CsYMnBr6 (P312) by DFT-PBEsol (remark: doubtful) → m_e* 4.46 m₀